Computed values

Within PBEsol ΔSCF on r²SCAN geometries, a Ga-site vacancy (V_Ga) in CuAu-I ordered In0.5Ga0.5As (P-4m2) (In and Ga in alternate (001) planes (the real alloy is mostly random), charge -3, atom: As with 1 Ga at 2.43 Å and 2 In at 2.60 Å, 2.2 Å from the defect) (remark: such values missed their lab check; one k-point can split like atoms by about 0.3 eV) is found to have a core-level As 3d binding-energy shift (relative to the perfect crystal) of -1.06 eV. Within PBEsol ΔSCF on r²SCAN geometries, the vacancy–Si complex (V_As–Si_As) in ZB gallium arsenide (charge +2, atom: As with 4 Ga at 2.39 to 2.50 Å, 4.0 Å from the defect) (remark: such values missed their lab check; one k-point can split like atoms by about 0.3 eV) is found to have a core-level As 3d binding-energy shift (relative to the perfect crystal) of 0.57 eV. Within r²SCAN ΔSCF on HSE06 geometries, an As atom (bonded to 1 Al at 2.47 Å, 1 As at 2.55 Å, 1 Ga at 2.55 Å and 1 In at 2.75 Å; 2.5 Å from the defect's centre; 1.1 Å into the In0.5Ga0.5As from the interface) at an As dangling bond (backed by one Al, one Ga and one In) (charge +1; 0.9 Å into the In0.5Ga0.5As from the interface) in a stack of overlayer of Al2O3 on (001)-oriented In0.5Ga0.5As terminated by arsenic atoms (remark: atoms' shifts narrowly missed their lab check; one small model of the interface; the alloy is an ordered stand-in; atoms move off their sites; the defect has rebonded away from its first site) is found to have a core-level As 3d binding-energy shift (relative to the same atom without the defect) of 1.26 eV.